Simulation summary

| crystal | space group | case | theory | remark | result |
|---|---|---|---|---|---|
| LaAuO | P4/nmm | - | hybrid DFT (HSE06) | - | theoretical smallest direct gap 0.775 eV |
| Sn<sub>2</sub>Lu | Cmcm, no. 63 | (001) surface plane, 8.5 Å slab | DFT (r2SCAN) | - | surface energy 0.92 J/m^2 |
| Sn<sub>2</sub>CdO<sub>2</sub>Br<sub>2</sub> | C2/m, no. 12 | nanosheet, 3L | hybrid DFT (HSE06) | - | electron affinity χ 3.39 eV |
| Bi<sub>3</sub>Ga<sub>3</sub>Sc<sub>10</sub> | P-62m, no. 189 | neutral native scandium interstitial, 32-atom simulation cell | DFT (r2SCAN) | - | largest atomic shift in the host crystal 0.617 Å |
| MnSn | P6/mmm | (10-10) surface, 16.9 Å film | hybrid DFT (HSE06) | - | theoretical electronic band gap 0.00 eV |
| HgNaRb<sub>2</sub>F<sub>6</sub> | Fm-3m, no. 225 | silver-for-mercury substitution, on 1 of 4 sublattice sites | DFT (LDA) | doubtful: the average over energy may be far from the value at the Fermi level itself, and can even change the other way | DOS near E<sub>F</sub> (about ±0.4 eV) 0.482 states/eV per atom |
| CaSrSO | I4<sub>1</sub>md, no. 109 | - | DFT (PBEsol) | - | mean clamped-ion dielectric constant 4.595; direction-averaged n(0) 2.144; n<sub>e</sub> − n<sub>o</sub> 0.006 |
| Mg3RhPt2In3 | P-62m | - | hybrid DFT (HSE06) | - | DOS near E<sub>F</sub> (about ±0.2 eV) 0.401 states/eV per atom |
| Ca<sub>9</sub>Te<sub>2</sub>SeC<sub>9</sub> | P-62m, no. 189 | - | rSCAN | - | formation energy -0.71 eV per atom |
| Sn<sub>6</sub>PdBa<sub>2</sub> | P-3m1, no. 164 | - | r2SCAN+SOC | - | formation energy -0.56 eV per atom |
| PtSn<sub>2</sub>S<sub>6</sub> | C2/m, no. 12 | nanosheet, 2L | rVV10 | - | electron affinity χ 5.10 eV |
| CuCd<sub>2</sub>P<sub>2</sub>O<sub>8</sub> | P-1, no. 2 | - | HISS | - | theoretical electronic band gap 5.04 eV |
| AlZnPd<sub>2</sub>Sr | I-4m2, no. 119 | (100) surface plane, 6.3 Å slab | OFR2 | - | DOS near E<sub>F</sub> (about ±0.2 eV) 0.514 states/eV per atom |
| WTa<sub>3</sub>Se<sub>8</sub> | Cm, no. 8 | neutral selenium-site vacancy (site 4 of 8), 36-atom simulation cell | HSE06+D3(BJ) | - | DOS near E<sub>F</sub> (about ±0.4 eV) 0.225 states/eV per atom |
| CuSrBaAsO | Pm, no. 6 | - | SOGGA11 | - | electron effective mass 0.90 m₀ |
| Ba4PtAg2 | C2/m | (110) surface, 9.0 Å film | hybrid DFT (HSE06) | - | DOS near E<sub>F</sub> (about ±0.2 eV) 0.593 states/eV per atom |
| Ni3Au4 | I4/mmm | - | DFT (r2SCAN) | - | lattice parameter a 2.856 Å; length of lattice vector c 24.93 Å |
| AlCo<sub>3</sub>Ti<sub>2</sub> | Cmmm, no. 65 | (100) surface plane, 4.1 Å slab | DFT (r2SCAN) | doubtful | surface energy 2.39 J/m^2 |
| AlCuIrRu | P4mm, no. 99 | (110) surface plane, 8.1 Å slab | DFT (LDA) | - | DOS near E<sub>F</sub> (about ±0.2 eV) 0.838 states/eV per atom |
| Pt3Ni | I4/mmm | - | DFT (PBEsol) | - | atomic volume 14.0 Å3/atom |
| Sn<sub>3</sub>Pd<sub>4</sub>Mg<sub>2</sub> | C2/m, no. 12 | - | hybrid DFT (HSE06) | - | DOS near E<sub>F</sub> (about ±0.2 eV) 0.294 states/eV per atom |
| VWCo2Ge2 | Pmn21 | - | r2SCAN+rVV10 | - | atomic volume 12.8 Å3/atom |
| CoNb<sub>5</sub> | Cmmm, no. 65 | - | DFT (r2SCAN) | - | lattice parameter a 4.571 Å; length of lattice vector b 13.43 Å; length of lattice vector c 3.248 Å; mass per unit volume 8.722 g/cm3; mean nearest-neighbour (NN) spacing 2.711 Å; smallest interatomic separation 2.690 Å |
| melanothallite (Cu<sub>2</sub>OCl<sub>2</sub>) | - | - | v2-sregTM | - | DOS near E<sub>F</sub> (about ±0.4 eV) 0.694 states/eV per atom |